| Formula | Space group | Method | Result |
|---|---|---|---|
| cubic Nb-Ir-Ga compound Nb6IrGa | Pm-3 | r2SCAN | states at Fermi level with spin-orbit coupling 0.82 per eV per atom |
| cubic Ti-Ir-Ga compound Ti6Ir7Ga16 | Fm-3m | r2SCAN | states at Fermi level with spin-orbit coupling 0.43 per eV per atom |
| orthorhombic Ir-Cu-Al compound IrCu5Al6 | Immm | r2SCAN | states at Fermi level with spin-orbit coupling 0.18 per eV per atom; cohesive energy with spin-orbit coupling 4.31 eV/atom |
| tetragonal Hf-Pd-In compound HfPd12In3 | P4/mmm | r2SCAN | states at Fermi level with spin-orbit coupling 0.56 per eV per atom |
| orthorhombic Ca-Sc-Pt-Ga compound CaScPt2Ga4 | Amm2 | r2SCAN | states at Fermi level with spin-orbit coupling 0.42 per eV per atom |
| tetragonal Ti-V-Pt compound TiV2Pt | P4_2/mmc | r2SCAN | states at Fermi level with spin-orbit coupling 0.74 per eV per atom; cohesive energy with spin-orbit coupling 5.34 eV/atom |
| trigonal IrAgSbO6 | P-31c | r2SCAN | states at Fermi level with spin-orbit coupling 0.26 per eV per atom |
| NbV2Sn | P4/mmm | r2SCAN | states at Fermi level with spin-orbit coupling 0.49 per eV per atom |
| orthorhombic ZrHfAs2Se2 | Imm2 | r2SCAN | states at Fermi level with spin-orbit coupling 0.12 per eV per atom |
| hexagonal Zr-Zn-Bi compound Zr10Zn3Bi3 | P-62m | r2SCAN | states at Fermi level with spin-orbit coupling 0.35 per eV per atom |
| monoclinic Zr-Au-In compound Zr4Au2In5 | P2/m | r2SCAN | states at Fermi level with spin-orbit coupling 0.50 per eV per atom |
| hexagonal strontium palladium telluride (SrPdTe) | P-6m2 | r2SCAN+rVV10 | states at Fermi level with spin-orbit coupling 0.11 per eV per atom |
| tetragonal strontium rhodium indium antimonide (Sr2Rh4InSb3) | P-4m2 | r2SCAN | states at Fermi level with spin-orbit coupling 0.60 per eV per atom |
| tetragonal yttrium rhodium tin boride (Y2Rh5SnB2) | P4/mbm | r2SCAN | states at Fermi level with spin-orbit coupling 0.20 per eV per atom |
| orthorhombic Sc-Ir-Ga compound Sc6IrGa5 | Cmmm | r2SCAN | states at Fermi level with spin-orbit coupling 0.29 per eV per atom |
| orthorhombic Rh-Pt-Al compound RhPt3Al2 | Pmc2_1 | r2SCAN | states at Fermi level with spin-orbit coupling 0.42 per eV per atom; cohesive energy with spin-orbit coupling 5.49 eV/atom |
| HfAuAl | P-6m2 | r2SCAN | states at Fermi level with spin-orbit coupling 0.43 per eV per atom |
| orthorhombic calcium bismuth niobium oxide (CaBi2NbO8) | Cmmm | r2SCAN | states at Fermi level with spin-orbit coupling 0.15 per eV per atom |
| tetragonal Sr-Au-Zn compound Sr2Au3Zn5 | P-4m2 | r2SCAN | states at Fermi level with spin-orbit coupling 0.41 per eV per atom |
| tetragonal Co-Rh-Ir compound CoRh4Ir5 | P4/mmm | r2SCAN | states at Fermi level with spin-orbit coupling 1.09 per eV per atom; cohesive energy with spin-orbit coupling 5.77 eV/atom |
| monoclinic Sr-Cu-Sn compound Sr3Cu2Sn4 | C2/m | r2SCAN | states at Fermi level with spin-orbit coupling 0.47 per eV per atom |
| cubic Mg-Au-Sn compound Mg3Au4Sn | Im-3m | r2SCAN | states at Fermi level with spin-orbit coupling 0.31 per eV per atom |
| hexagonal uranium niobium antimonide (U3NbSb5) | P6_3/mcm | r2SCAN+rVV10 | states at Fermi level with spin-orbit coupling 0.73 per eV per atom |
| tetragonal calcium platinum aluminum phosphide (Ca2Pt7AlP3) | I-4m2 | r2SCAN | states at Fermi level with spin-orbit coupling 0.29 per eV per atom; cohesive energy with spin-orbit coupling 5.13 eV/atom |